Calculated properties

| Formula | Space group | Functional | Result |
|---|---|---|---|
| Sc6InS4 | Cmcm, No. 63 | r2SCAN | abs. cross section per particle volume (small sphere in water, 400–700 nm) 30 μm²/μm³; abs. cross section per particle volume (small sphere in water, 700–1350 nm) 7.5 μm²/μm³ |
| AcTcO4Br | C2/m, No. 12 | r2SCAN shifted to the HSE06 gap | calculated onset–gap separation (E_onset − E_gap) 0.05 eV; energy at which direct absorption first reaches 10 per micrometre 3.79 eV; α_direct at λ = 589 nm 0.19 per μm; ideal PCE at 0.5 μm absorber thickness (direct transitions only) 10.4 % |
| LiCa3P2H | Pnma, No. 62 | r2SCAN | hole effective mass along the b axis 0.30 m₀; mh* (∥ a) 7.8 m₀; hole effective mass along c 8.9 m₀ |
| Na2LiNp3S6 | C2/m, No. 12 | r2SCAN | maximum local spin magnetic moment μ_spin within a sphere 3.66 μB |
| vergasovaite (Cu3MoO5(SO4)) | - | r2SCAN+U | ⟨V_Bader⟩(Cu) 10.0 Å3; ⟨V_Bader⟩(Mo) 10.8 Å3; ⟨V_Bader⟩(S) 3.4 Å3; ⟨V_Bader⟩(O) 14.1 Å3 |
| SrGa2UBr8 | P2/m, No. 10 | HSE06 | calculated direct band gap 2.14 eV |
| Sc3ZrRu | C2/m | r2SCAN | mean interband ε″ (800–2500 nm) 38 |
| Ta2Se | C2/m, No. 12 | r2SCAN | density of states at the Fermi energy 0.50 per eV per atom |
| FrS3 | P-1, No. 2 | r2SCAN+rVV10 | atomic volume 31 Å³/atom |
| IrBi3 | Im-3 | r2SCAN+rVV10 | density of states at the Fermi energy 0.043 per eV per atom |
| Y4AuPTe2 | P2/m | r2SCAN+rVV10 | optical reflectivity R at 450 nm 32 %; optical reflectivity R at 550 nm 24 %; optical reflectivity R at 633 nm 22 %; optical reflectivity R at 650 nm 23 % |
| ZrAuInGa | Pmmm, No. 47 | r2SCAN | stiffness coefficient c11 177 GPa; stiffness coefficient c12 92.2 GPa; stiffness coefficient c13 96.7 GPa; stiffness coefficient c22 180 GPa; stiffness coefficient c23 74.3 GPa; stiffness coefficient c33 164 GPa |
| AgScZrS4 | Imma, No. 74 | r2SCAN shifted to the HSE06 gap | calculated onset–gap separation (E_onset − E_gap) 0.15 eV; energy at which direct absorption first reaches 10 per micrometre 2.74 eV; α_direct at λ = 589 nm 3.8 per μm; ideal PCE at 0.5 μm absorber thickness (direct transitions only) 27.7 % |
| CaLa2H8 | Immm, No. 71 | r2SCAN | ⟨q_Bader⟩(Ca) 1.52 e; ⟨q_Bader⟩(La) 1.84 e; ⟨q_Bader⟩(H) -0.65 e |
| LaAuSn2 | P21/m | r2SCAN | resistivity–mean free path product along the worst axis 131 ×10⁻¹⁶ Ω m² |
| CuNiRhO4 | Imma, No. 74 | r2SCAN+U | closest Cu–O contact distance 1.94 Å; closest Rh–O contact distance 1.99 Å; closest Ni–O contact distance 2.00 Å |